charge-compensated Mg-doped tetragonal ZrO2 (P42/nmc) with Mg on 6.25% of cation sites and vacancies on 3.12% of O sites, epitaxial constraint: polar phase (111), biaxial strain 0%, orientation of lowest energy for this phase, 1 SQS, Zr30Mg2O62 / r2SCAN+rVV10 / average Born effective charge of Mg: 2.27 e / average Born effective charge of Zr: 5.34 e / average Born effective charge of O: -2.66 e
wurtzite-structure ZnO with 66.7% of its cation sites occupied by Mg, (0001)-oriented film at -2% biaxial strain, single Mg32Zn16O48 special quasirandom structure / r2SCAN+rVV10 / mean Z*_⊥(Mg), perpendicular to c: 1.85 e / mean Z*_zz of Mg (z ∥ c): 1.91 e / mean Z*_⊥(Zn), perpendicular to c: 1.92 e / mean Z*_zz of Zn (z ∥ c): 2.00 e / mean Z*_⊥(O), perpendicular to c: -1.87 e / mean Z*_zz of O (z ∥ c): -1.94 e
polar o-Hf0.5Zr0.5O2 with 3.12% of the cations replaced by Mg and 1.56% of the O sites left vacant as compensation, (001)-oriented film at +2% biaxial strain, single Zr16Hf15MgO63 special quasirandom structure / r2SCAN+rVV10 / average Born effective charge of Mg: 2.24 e / average Born effective charge of Hf: 5.21 e / average Born effective charge of Zr: 5.29 e / average Born effective charge of O: -2.62 e
O-deficient, Mg-doped monoclinic HfO2 (P21/c), 3.12% of cation sites holding Mg and 1.56% of O sites empty for charge neutrality, epitaxial constraint: polar phase (001), biaxial strain -1%, orientation of lowest energy for this phase, 1 SQS, Hf31MgO63 / r2SCAN+rVV10 / average Born effective charge of Mg: 2.26 e / average Born effective charge of Hf: 5.11 e / average Born effective charge of O: -2.55 e
O-deficient, Mg-doped monoclinic ZrO2 (P21/c), 3.12% of cation sites holding Mg and 1.56% of O sites empty for charge neutrality, epitaxial constraint: polar phase (111), biaxial strain +3%, orientation of lowest energy for this phase, 1 SQS, Zr31MgO63 / r2SCAN+rVV10 / average Born effective charge of Mg: 2.30 e / average Born effective charge of Zr: 5.28 e / average Born effective charge of O: -2.63 e
wurtzite Al0.67Sc0.33N co-doped with Mg (8.33% of cation sites) and Ti (8.33% of cation sites), fully relaxed, single Al24Sc16Ti4Mg4N48 SQS / r2SCAN+rVV10 / mean Z*_⊥(Mg), perpendicular to c: 1.88 e / mean Z*_zz of Mg (z ∥ c): 2.11 e / mean Z*_⊥(N), perpendicular to c: -2.81 e / mean Z*_zz of N (z ∥ c): -3.02 e
O-deficient, Mg-doped monoclinic Hf0.5Zr0.5O2 (P21/c), 9.38% of cation sites holding Mg and 4.69% of O sites empty for charge neutrality, fully relaxed, single Zr15Hf14Mg3O61 SQS / r2SCAN+rVV10 / average Born effective charge of Mg: 2.24 e / average Born effective charge of Hf: 5.04 e / average Born effective charge of Zr: 5.15 e / average Born effective charge of O: -2.53 e
wurtzite AlN with Mg and Hf substituting for 12.5% and 12.5% of all cations, respectively, and successively filling neighboring (0001) planes, Al36Mg6Hf6N48 cell at its equilibrium lattice parameters / r2SCAN+rVV10 / mean Z*_⊥(Mg), perpendicular to c: 1.92 e / mean Z*_zz of Mg (z ∥ c): 1.69 e / mean Z*_⊥(Al), perpendicular to c: 2.55 e / mean Z*_zz of Al (z ∥ c): 2.81 e / mean Z*_⊥(Hf), perpendicular to c: 3.61 e / mean Z*_zz of Hf (z ∥ c): 3.23 e
O-deficient, Mg-doped monoclinic Hf0.5Zr0.5O2 (P21/c), 6.25% of cation sites holding Mg and 3.12% of O sites empty for charge neutrality, epitaxial constraint: polar phase (001), biaxial strain +2%, orientation of lowest energy for this phase, 1 SQS, Hf15Zr15Mg2O62 / r2SCAN+rVV10 / average Born effective charge of Mg: 2.25 e / average Born effective charge of Hf: 5.10 e / average Born effective charge of Zr: 5.17 e / average Born effective charge of O: -2.56 e
wurtzite Al0.75Sc0.25N co-doped with Mg (4.17% of cation sites) and Si (4.17% of cation sites), fully relaxed, single Al32Sc12Si2Mg2N48 SQS / r2SCAN+rVV10 / mean Z*_⊥(Mg), perpendicular to c: 1.86 e / mean Z*_zz of Mg (z ∥ c): 1.95 e / mean Z*_⊥(N), perpendicular to c: -2.70 e / mean Z*_zz of N (z ∥ c): -2.86 e
wurtzite Al0.75Sc0.25N co-doped with Mg (4.17% of cation sites) and Zr (4.17% of cation sites), fully relaxed, single Al32Sc12Zr2Mg2N48 SQS / r2SCAN+rVV10 / mean Z*_⊥(Mg), perpendicular to c: 1.86 e / mean Z*_zz of Mg (z ∥ c): 1.93 e / mean Z*_⊥(N), perpendicular to c: -2.74 e / mean Z*_zz of N (z ∥ c): -2.91 e